First-principles data

Crystal & Symmetry & System & Method & Remark & Binding energy to the step (from its best terrace site to its best step site, positive if it gathers at steps) [eV] & Change in the step energy per length (on moving the C from the terrace to the step) [meV/Å] & Log10 of the ratio of its best step site's occupancy to its best terrace site's (dilute Boltzmann estimate at 25 °C) & Log10 of the ratio of its best step site's occupancy to its best terrace site's (dilute Boltzmann estimate at 200 °C) & Log10 of the ratio of its best step site's occupancy to its best terrace site's (dilute Boltzmann estimate at 400 °C) \\
\hline
ruthenium monoaluminide & Pm$\bar{3}$m, no. 221 & C adatom on the (110) surface, unreconstructed, with the step along [1-11], on the vicinal (5 4 -1) surface with terraces 10.9 Å wide, one C per 10.3 Å of step & RPBE on rescaled PBEsol geometries & the same calculation in r2SCAN+rVV10 missed its lab check & 0.57 & -54 & 9.6 & 6.1 & 4.3 \\